{"formula": "hexagonal ordered Ba0.5Sr0.5O", "sg": "P63/mmc, hexagonal", "xc": "HSE06 hybrid DFT", "heat of formation [eV atom⁻¹]": -2.64}
{"formula": "tetragonal CsCuMoSe4", "sg": "I-4, tetragonal", "xc": "DD-r²SCANH with spin-orbit coupling", "computed energy band gap [eV]": 1.95}
{"formula": "monoclinic Li2NbOCl4", "sg": "C2/m, monoclinic", "xc": "r²SCAN+rVV10", "remark": "without LO-TO splitting", "highest Γ-point phonon frequency [cm^-1]": 407}
{"formula": "tetragonal LiBiOF2", "sg": "P4/nmm, tetragonal", "xc": "r2SCAN meta-GGA", "heat of formation [eV atom⁻¹]": -2.40}
{"formula": "orthorhombic K2HgTiO4", "sg": "Amm2, orthorhombic", "xc": "DD-r²SCANH with spin-orbit coupling", "difference between the lowest direct and fundamental band gaps (E_dir − Eg) in DD-r2SCANH [eV]": 0.70}
{"formula": "tetragonal lanthanum oxytelluride (La2O2Te)", "sg": "I4/mmm, tetragonal", "xc": "HSE06 hybrid DFT", "computed Eg (direct) [eV]": 3.08}
{"formula": "trigonal gallium selenide (GaSe)", "sg": "P-3m1, trigonal", "xc": "DD-RSH-CAM with spin-orbit coupling", "computed energy band gap [eV]": 2.06, "measured": "GaSe (layered): band gap 2.05 eV"}
{"formula": "monoclinic CsHg2ScCl6", "sg": "C2/m, monoclinic", "xc": "r2SCAN meta-GGA", "high-frequency dielectric constant ε∞ (r2SCAN)": 4.01}
{"formula": "orthorhombic bismuth tungstate (Bi2WO6)", "sg": "Fmm2, orthorhombic", "xc": "a calculation of effective masses (r²SCAN on HSE06's structure, without spin-orbit coupling)", "hole effective mass in the heaviest direction [m_0]": 14.6, "splitting between the top two valence bands at the VBM [eV]": 0.19, "smallest vertical gap to the next band up among states near the conduction band edge [eV]": 0.61, "minimum energy spacing between the highest and second-highest valence bands near the band edge [eV]": 0.06}
{"formula": "orthorhombic Zr(SeO3)F2", "sg": "Pnma, orthorhombic", "xc": "r2SCAN meta-GGA", "net spin moment [Bohr magnetons per atom]": 0.00}
{"formula": "orthorhombic magnesium metagermanate (MgGeO3)", "sg": "Pna21, orthorhombic", "xc": "DD-r²SCANH with spin-orbit coupling", "difference between the lowest direct and fundamental band gaps (E_dir − Eg) in DD-r2SCANH [eV]": 0.00}
{"formula": "LaRh5Pd2Ga9", "sg": "I4mm", "xc": "PBEsol, quasi-harmonic to first order", "average linear thermal expansion coefficient at 300 K (PBEsol) [×10⁻⁶ K⁻¹]": 12.1, "average linear thermal expansion coefficient from 300 to 1000 K calculated with PBEsol [×10⁻⁶ K⁻¹]": 12.6, "average Grüneisen parameter at 300 K (PBEsol)": 2.07, "αV BT (300 K, PBEsol) [MPa/K]": 5.38}